Computed values

Calculations on orthorhombic InAlN2 [#33] with r2SCAN yield a thermal pressure slope ∂Pth/∂T along a at 300 K of 1.9 MPa/K, a ∂Pb/∂T at constant strain at 300 K of 2.0 MPa/K and a compressive thermal stress along c per unit temperature rise in a fixed cell at 300 K of 1.7 MPa/K.